CaCd₂P₂ (space group P3̄m1), temperature: 300
functional: Boltzmann equation in PET-MAD, on a structure that the potential relaxed and DFT didn't
wave-like tunneling fraction of κ_L at 300 K from the Boltzmann transport equation with a machine learning potential: 2 %
4-phonon scattering normalised by total scattering for heat-transporting modes at 300 K (phonon Boltzmann equation, MLFF): 10 %
phonon mean free path at which the normalized cumulative κ_L reaches 0.5 (BTE with an MLFF, T = 300 K): 43.7 nm